BiPd$_{4}$Pt$_{4}$ (I4/mmm), (100) facet, 12.7 Å thin film by HSE06 → work function φ 4.73 eV
NiRh$_{5}$, (110) thin film, approximately 8 Å thick, {100} in cubic notation, with platinum replacing the outermost nickel by HISS → work function φ 5.46 eV
CrIr2Zn (P4/mmm), (110) surface, 7.7 Å film by vdW-DF-cx → work function φ 4.76 eV
Bi$_{4}$Y$_{5}$Te (I4/m), (110) facet, 13.9 Å thin film by r²SCAN → work function φ 3.54 eV
CdMgTe$_{2}$ (C2/m), (010) facet, 10.5 Å thin film by r²SCAN → work function φ 4.83 eV
Ru$_{3}$Ta (P6$_{3}$/mmc), (0001) facet, 4.3 Å thin film by r²SCAN → work function φ 4.58 eV
PdPt$_{2}$B (Cmcm), (100) facet, 8.4 Å thin film by r²SCAN → work function φ 5.16 eV
CaPt2GaSn (P4/nmm), (101) surface, 7.9 Å film by v2-sregTM → work function φ 3.43 eV
HgPd (P2$_{1}$3), (110) facet, 11.0 Å thin film by MS-PBEl → work function φ 4.46 eV
BiPdAs (P2$_{1}$3), (001) facet, 12.7 Å thin film by SCAN+rVV10 → work function φ 4.61 eV
Ni$_{8}$Co$_{3}$Fe (P$\bar{3}$1m), (10$\bar{1}$0) facet, 11.0 Å thin film by GAM → work function φ 4.32 eV
Ag, (311) film, about 10 Å thick, with Pd for the outermost Ag by PBEsol → work function φ 4.91 eV
OsLaRb$_{2}$O$_{6}$ (Fm$\bar{3}$m), (110) facet, 9.0 Å thin film by r²SCAN → work function φ 3.73 eV
FeRuP$_{4}$ (P2/m), (110) facet, 9.7 Å thin film by N12 → work function φ 4.72 eV
Al$_{2}$NiPd$_{3}$Zr$_{2}$ (P3m1), (11$\bar{2}$0) facet, 4.2 Å thin film by HSE06 → work function φ 4.29 eV
CuFeSb (P4/nmm), (100) surface, 5.8 Å film by HSE06 → work function φ 4.35 eV
CuPd$_{6}$As (I4/mmm), (100) facet, 6.1 Å thin film by PBEsol → work function φ 5.07 eV
HfSi2, (0001) film, about 11 Å thick, with Zr for the outermost Hf by HSEsol → work function φ 3.42 eV
ScSb (scandium antimonide) (P6$_{3}$/mmc), (11$\bar{2}$0) facet, 8.2 Å thin film by PBEsol → work function φ 4.31 eV
Rh$_{8}$Ir (I4/mmm), (001) facet, 7.6 Å thin film by LDA → work function φ 5.33 eV
Hf2Si (P-62m), (10-10) surface, 6.3 Å film by r²SCAN → work function φ 3.98 eV
Cu$_{2}$AgNi (R3m), (11$\bar{2}$0) facet, 6.6 Å thin film by PBEsol → work function φ 4.49 eV
CuAg$_{2}$Co$_{2}$ (R3m), (11$\bar{2}$0) facet, 4.0 Å thin film by PBEsol → work function φ 4.47 eV
Ru$_{2}$LaSb$_{2}$, (101) thin film, ca. 8 Å thick, in the ordered crystal's own setting by optB86b-vdW → work function φ 4.63 eV